Computed values

r2SCAN-D4//ωB97X-D3(BJ) run on the gas-phase dissociative electron attachment e⁻ + S(OH) → S⁻ + OH (remark: not checked against measurements) finished: thermodynamic energy threshold E_thr at 0 K = 1.18 eV
PBEsol on rescaled r2SCAN geometries run on AlRh (Pm-3m), O interstitial, minimum-energy position, CN = 2 (O–Al), via dissociation of H2O into dissolved O and free H2 (remark: not checked against measurements) finished: heat of solution without zero-point correction = 2.98 eV, dissolution energy with r2SCAN zero-point correction = 2.77 eV
r2SCAN+rVV10 run on pristine TiN(100), bis(ethylcyclopentadienyl)ruthenium adsorbed on a full inhibitor layer of trimethoxy(phenyl)silane (bound by SiPh(OMe)3 → SiC8H11O2* + CH3O*; 1.1 per nm²), less one molecule per cell,, slab cell with a surface area of 1.78 nm² (remark: not checked against measurements) finished: molecular adsorption energy (negative if bound) = -1.27 eV
detailed balance with unit sticking on rev-vdW-DF2 run on Al(C2H5)2(CH3)* on Al-terminated Al3Ta(110) (remark: this method missed its lab check on binding energies) finished: log10(k_d/s⁻¹) for desorption at 200 °C = 6.1, log10(k_d/s⁻¹) for desorption at 300 °C = 8.4, log10(k_d/s⁻¹) for desorption at 400 °C = 10.0
r2SCAN+rVV10 run on Sc-doped wurtzite GaN with Sc on 50% of cation sites, filling adjacent (0001) planes one after another, relaxed lattice, Ga24Sc24N48 simulation cell finished: mean atomic charge of Sc from Bader analysis = 1.86 e, mean atomic charge of Ga from Bader analysis = 1.63 e, mean atomic charge of N from Bader analysis = -1.75 e
DFT-r2SCAN run on amorphous In-Ga mixed oxide with a molar In-to-Ga ratio of 1:5, O atom (bonded to 1 In and 2 Ga; 3.98 Å from the defect) at an O vacancy (charge 0; the missing O was bonded to 1 In and 3 Ga; nearest metals Ga at 1.3 Å, In at 2.2 Å, Ga at 2.4 Å, Ga at 3.0 Å and In at 3.5 Å) (remark: not checked against measurements; a learned potential made the glass; with the core hole its sign may differ) finished: initial-state O 1s core-level shift (CLS) from the mean O binding energy in the defect-free film = -0.25 eV, initial-state O 1s core-level shift (CLS) from the same atom's binding energy in the pristine structure = -0.23 eV
LC-ωPBE-D3(BJ)/SMD//B3LYP-D4 run on aqueous cleavage of the B-N bond of B(NH2)(OH)-NHB(NH2)2 (a cluster model of boron nitride) by HF2⁻, extra explicit waters: 3, etchant: 1 M, mechanism: associative (remark: this method missed its lab check; the change with temperature is unreliable) finished: common logarithm of the transition-state theory (TST) rate per bond per second in 1 molar etchant at 80 °C = 2.6
DFT-HSE06 run on V_O+H complex in a-InGaO with In:Ga = 2:1, averaged over sites, E_F = CBM, ½O2 and ½H2 references (remark: a learned potential made the glass; not checked against measurements) finished: ΔE_f (charge +1) = 2.86 eV
transition-state theory with Eckart tunneling on r2SCAN-D4//ωB97X-D3(BJ) run on protonolysis reaction Ni(CH2CHCH2)2(g) + CH3OH(g) → Ni(CH2CHCH2)(CH3O)(g) + CH3CHCH2(g) (remark: the same calculation in ωB97M-V missed its lab check on rates; part of the path wasn't followed, so the barrier may be higher) finished: log₁₀[k_∞(100 °C)/(cm³ molec⁻¹ s⁻¹)] = -18.9, log₁₀[k_∞(200 °C)/(cm³ molec⁻¹ s⁻¹)] = -17.8, log₁₀[k_∞(300 °C)/(cm³ molec⁻¹ s⁻¹)] = -17.1, log₁₀[k_∞(400 °C)/(cm³ molec⁻¹ s⁻¹)] = -16.6
rev-vdW-DF2 run on Al(N(CH3)2)(EtCp) adsorbed on Al/Ir-terminated IrAl(110) finished: net Bader charge of the adsorbate = 0.38 e, adsorption-induced work function change at a coverage of one adsorbate per 1.79 nm² = -0.75 eV, highest harmonic vibrational frequency of the adsorbate = 3060 cm^-1
transition-state theory on optB88-vdW//r2SCAN+rVV10 run on bare (110) face of tungsten, reaction HfCl4 → HfCl3* + Cl* at a full inhibitor layer of butanoic acid (bound by nPrCOOH → C4H7O* + O* + ½ H2; 4.0 per nm²), less one molecule per cell,, 1.48 nm² supercell, gas pressure 10 Pa (remark: not checked against measurements; from a constrained structure, not a true saddle; the inhibitors move aside, over an unknown barrier; with estimated vibrations) finished: log10 k_r (reverse reaction, k_r in s⁻¹) at 250 °C = 12.5, log10 of the forward turnover frequency in s⁻¹ at 250 °C, neglecting the reverse reaction = 4.1
r2SCAN-D4/SMD//B3LYP-D4 run on Si–C bond cleavage in the low-k organosilicate cluster model Si(OH)3–CH3 by F⁻ with NH4⁺ in aqueous solution, 3 more waters included explicitly, 1 mol dm⁻³ etchant with its components already associated, proceeds associatively (remark: this method missed its lab check) finished: free energy of activation ΔG_act (25 °C, max. rise from reactants or any prior minimum) = 149.0 kJ/mol, lg(k/s⁻¹) per bond from Eyring theory at 25 °C and c(preassociated etchant) = 1 mol/L = -13.3
DFT-r2SCAN run on beta-N4Si3, complex of a substitutional Ti impurity at the Si site and a substitutional B impurity at the Si site, charge -1, Cs symmetry, local vibrational mode: the highest of 3, mostly of atoms other than the defect's B, in a phonon gap (remark: its lab check passed, but had no case like this) finished: harmonic vibrational frequency = 794 cm^-1, harmonic LVM frequency for ¹⁰B instead of ¹¹B at the defect B site = 795 cm^-1, harmonic frequency ω with nitrogen-15 substituted for one nitrogen-14 atom at a distance of 1.67 Å from the defect's boron = 785 cm^-1
a collision-limit estimate on r2SCAN-D4//PBE0-D3(BJ) run on the gas-phase reaction Ru(iPr-amd)2(CO)2 → Ru(iPr-amd)(CO)2 + iPr-amd, iPr-amd: N,N'-diisopropylacetamidinato (remark: not checked against measurements) finished: upper limit of log10 k∞ (k∞ in s⁻¹) at 200 °C = -10.3, upper limit of log10 k∞ (k∞ in s⁻¹) at 300 °C = -4.5, upper limit of log10 k∞ (k∞ in s⁻¹) at 400 °C = -0.3
r2SCAN+rVV10 run on TiCl4 on clean monoclinic HfO2(001), coverage 0.95 × 10¹⁴ cm⁻², molecular state (remark: the surface is metastable, as it has a lower form; at best metastable, as a reacted form is lower in r2SCAN+rVV10) finished: shortest Cl(adsorbate)-Hf(surface) bond length = 2.64 Å, shortest Ti(adsorbate)-O(surface) bond length = 1.75 Å, largest Δd(Ti-Cl) on adsorption = 0.342 Å
DFT-r2SCAN run on amorphous InGaZnO4, O atom (bonded to 1 In, 1 Ga and 1 Zn; to 1 In, 1 Ga and 2 Zn without the defect; 2.65 Å from the defect) at interstitial H (charge -1; as a hydroxyl; nearest metals Zn at 2.6 Å, Ga at 2.7 Å, In at 2.7 Å, Zn at 2.8 Å and Ga at 2.8 Å) (remark: such values missed their lab check; a learned potential made the glass; metals trap two of the electrons, and in HSE06 such forms are almost never as stable as charge +1) finished: ¹⁷O C_Q = 4.75 MHz, quadrupole asymmetry parameter η = 0.34
DD-RSH-CAM run on ferroelectric LiO3Ta (R3c), substitutional Sb impurity at the Ta site finished: emission bandwidth at 300 K for electron capture by a center of charge +1 = 0.81 eV
DFT (LDA) run on polar o-ZrO2 with 6.25% of the cations replaced by Al and 1.56% of the O sites left vacant as compensation, (111) film, biaxial strain ε = -1%, one quasi-random cation arrangement in a Zr30Al2O63 cell (remark: not checked against measurements) finished: ⟨ε^S⟩, static relative permittivity = 39.2, static dielectric constant perpendicular to the film plane at constant strain = 39.0, mean high-frequency relative permittivity = 5.37, ε_11^S (static, a = long axis) = 20.9, static dielectric tensor component ε_22 at constant strain = 28.1, polar-axis (c) static dielectric constant, strain-clamped = 68.8
LAK on r2SCAN geometries run on amorphous indium gallium zinc oxide with an atomic ratio of In:Ga:Zn = 1:4:1, interstitial H (charge 0; as H on metal; nearest metals Zn at 2.0 Å, Ga at 2.1 Å, Ga at 2.6 Å, Ga at 2.9 Å and Ga at 3.2 Å) (remark: not checked against measurements; a learned potential made the glass; this form is never the stable one in HSE06) finished: rms width of the whole ESR spectrum from In, Ga and H hyperfine coupling = 20.8 mT, standard deviation σ of the entire In, Ga and H hyperfine pattern in ESR after removing the nucleus with the largest contribution = 4.2 mT, spin participation number divided by the number of atoms in the cell (N ≈ 170) = 0.025
scalar-relativistic CCSD(T) run on K–Br pair (neutral atoms, isolated), lowest-lying state found, central collision (b = 0), energy in the centre-of-mass frame (remark: not checked against measurements) finished: r_min at 1000 eV = 0.537 Å
HSE06 on r2SCAN geometries run on amorphous indium gallium zinc oxide with an atomic ratio of In:Ga:Zn = 4:1:1, In atom (bonded to 5 O; 2.72 Å from the defect) at interstitial H (charge +1; as a hydroxyl; nearest metals Ga at 2.4 Å, In at 2.7 Å, In at 2.7 Å, Ga at 2.9 Å and Ga at 3.1 Å) (remark: such values missed their lab check, which had only other elements; a learned potential made the glass) finished: ¹¹⁵In quadrupolar coupling constant C_Q = -139 MHz
ωB97M-V//ωB97X-D3(BJ) run on process SiHCl2(g) + e⁻ → SiHCl(g) + Cl⁺(g) + 2e⁻ (remark: not checked against measurements) finished: thermodynamic energy threshold E_thr at 0 K = 16.23 eV
PBE0-D3(BJ)//ωB97X-D3(BJ) run on the gas-phase oxidative addition Ni(PF3)3 + NH3 → NiH(NH2)(PF3)3 (remark: the same calculation in ωB97M-V missed its lab check on transition metals' reaction enthalpies; a species has a lower, rearranged form; a species is a high-lying triplet, not what would really form) finished: Δ_rH(298 K) = 176.1 kJ/mol
r2SCAN + transition-state theory with r2SCAN vibrations run on the Al vacancy on Al-terminated θ-CuAl2(110), top atoms shifted to the lowest form found in the cut's own cell (remark: this method missed its lab check on pure metals' adatoms; the path runs obliquely to this direction) finished: log10[D_d (cm²/s)] across [1-11] at T = 300 °C = -8.4, log10 surface mass diffusivity δD [cm³/s], stoichiometric crystal, across [1-11], 100 °C = -26.4, log10 surface mass diffusivity δD [cm³/s], stoichiometric crystal, across [1-11], 300 °C = -20.8, log10 surface mass diffusivity δD [cm³/s], stoichiometric crystal, across [1-11], 400 °C = -19.3